Calculated properties

With r2SCAN+rVV10, we obtain for the etch step (*O)SiF3 + CHF3(g) → *OCHF2 + SiF4(g) (CHF3 breaking the last Si-O back bond; once the site has reacted with 1 HF) on amorphous SiO2 with 4.1 F per nm² (at the Si that starts bonded to F at 1.56, F at 1.57, F at 1.57 and O at 1.61 Å, whose 1.61 Å bond breaks, 1.45 nm² cell) (remark: this method missed its lab check on barriers; one patch of a glass that a learned potential made; one site of one small amorphous model; the surface is metastable, as it has a lower form) an energy barrier from the adsorbed reactants to the transition state of 2.42 eV, a barrier height relative to the separated reactants of 2.11 eV, a reverse barrier from the adsorbed products of 2.42 eV and a max(E_later − E_earlier) over all pairs of states on the reaction pathway, desorption included of 2.42 eV.

Calculations on an O atom (neighbours Zn at 1.90 Å (which has 4 O), In at 2.08 Å (4 O), Zn at 2.16 Å (4 O), In at 2.23 Å (5 O); 3.98 Å from the defect) at an O vacancy (charge +2; the missing O was bonded to 3 In and 1 Zn; nearest metals In at 2.4 Å, In at 2.6 Å, Zn at 2.8 Å, In at 3.2 Å and Zn at 3.3 Å) in low-density a-InGaZnO4 (ρ = 5.24 g/cm³) with LAK with a full core hole on r2SCAN geometries (remark: such values missed their lab check; a learned potential made the glass; includes a lasting rearrangement of the glass) yield an O K-edge absorption onset shift relative to the same atom without the defect of 0.30 eV and an O K-edge absorption centroid shift relative to the same atom without the defect of -0.20 eV.

With PBEsol, we obtain for the band of the in-plane vibration of H bonded to three Ru (the lower in wavenumber of 2 such; one mode per cell) at the reacting site before the step Me* + H* → CH4 (earlier: CH4 dissociates at a bond to H) on bare Ru(0001) (1.0 nm² cell) (remark: such values missed their lab check in r2SCAN+rVV10) a harmonic frequency ω of 777 1/cm.

Calculations on a Si3≡C• dangling bond near the SiO2/4H-SiC polar-face interfaces, model 3 (0.9 Å deep in 4H-SiC, interface 2, C-face (000-1) 4H-SiC/SiO2) with TASK (remark: one site in one model; one charge is only metastable; the same calculation in HSE06 failed its lab check) yield an ε(+1/0) − E_VBM, 4H-SiC of -0.36 eV.

Calculations on CH3CH2C(O)CCCHCHC/Mo(321) with rev-vdW-DF2 yield a net charge of the adsorbed species by Bader analysis of -2.80 e, a ΔΦ upon adsorption (1 adsorbate per 1.11 nm²) of -0.33 eV and a maximum harmonic vibrational wavenumber of the adsorbate of 3029 1/cm.

Calculations on a substitutional Rh dopant in diamond cubic elemental silicon (Fd-3m, cubic) (charge 0, spin 1/2, about C3v symmetry, nucleus: Si with 4 Si at 2.35 to 2.36 Å, 3.79 Å from the atom with the most spin, mean of 3 alike) with r2SCAN on HSE06 geometries (remark: sensitive to the k-mesh; the isotropic part lacks core polarization) yield a Fermi-contact hyperfine coupling a for silicon-29 of -26.2 MHz and an anisotropic HF interaction constant b for ²⁹Si (defined by A∥ = a + 2b) of -3.62 MHz.

With HSE06, we obtain for O on N's site in a stack of monoclinic HfO2(010) between TiN(001) electrodes with 3.7 more O per nm² (at interface 1 in the electrode's terminating plane, bound to 5 Ti, defect density 9.4×10¹³ per cm²) (remark: one site in one model) a Bader charge of the O atom of -1.42 e.

With r2SCAN+rVV10, we obtain for the band of the Hf-O stretch of OH bonded to two Hf (mixed with the skeletal bend at Hf bonded to two Cl and four O; one mode per cell) at the reacting site after the step O-HfCl3* + H2O → O-HfCl2(OH)* + HCl (earlier: HfCl4 binds at O-H and loses Cl as HCl) on hydroxylated (-111) surface of monoclinic HfO2 with 2.3 terminal OH/nm² and 2.3 bridging OH/nm² (simulation cell of 1.3 nm²) (remark: not checked against measurements; the product may have lower forms; less sure, as it couples to atoms that were held) a per-cell infrared absorption intensity for light polarized normal to the surface of 15 km/mol.

With r2SCAN+rVV10, we obtain for the reaction S (adatom) + Ge (top layer) → S (top layer) + Ge (adatom) (an adatom's exchange into the top layer) on clean germanium-terminated silicon (001) surface, 2×1 (surface supercell of 2.36 nm²) (remark: its electronic state is in doubt) a zero-point correction to the activation barrier of -0.04 eV.

Calculations on the gas-phase reaction Al(CH3CH(CH2)CH3)2(Me-amd) → Al(CH3NC(CH2)NCH3)(CH3CH(CH2)CH3) + CH3CH(CH3)CH3 (Me-amd: N,N'-dimethylacetamidinate) with rev-vdW-DF2//PBE0-D3(BJ) (remark: not checked against measurements) yield a molar enthalpy of reaction at 298 K of 121.2 kJ mol⁻¹.

Calculations on a Br atom (in Br3Si; bonded to Si; one of 2 alike) of reacted SiBr4 (split into Br3Si (on Al and Ni) and Br (on Al and Ni)) on clean NiAl(110) slab (adsorbed at a surface density of 1.08 × 10¹⁴ per cm²) with PBEsol ΔSCF on r2SCAN+rVV10 geometries (remark: not checked against measurements; other products may be lower) yield a Br 3d5/2 BE shift (after adding the work function of the surface without adsorbates, reference: Br attached to Si in SiBr4 vapor) of -2.47 eV.

With HSE06 ΔSCF, we obtain for a Zn atom (bonded to 4 O at 1.88 to 2.02 Å; 5.1 Å into the amorphous InGa3Zn2O8 from the interface) in a stack of all-amorphous Al2O3-on-InGa3Zn2O8 stack (remark: atoms' shifts narrowly missed their lab check; one small model of the interface) a ΔEB(Zn 2p) referenced to the average line position inside the a-InGa3Zn2O8 layer of 0.05 eV.